{"compound": "wurtzite InP (101̄0) surface", "system": "14.4 Å thick film", "method": "DFT (PBEsol)", "avg. NN distance r_NN [Å]": 2.512, "slab thickness between the outermost nuclei [Å]": 12.51, "shortest interatomic distance [Å]": 2.443}
{"compound": "AlTi (101̄0) surface", "space_group": "P3̄m1", "system": "7.7 Å thick film", "method": "DFT (r2SCAN)", "electron work function [eV]": 3.98}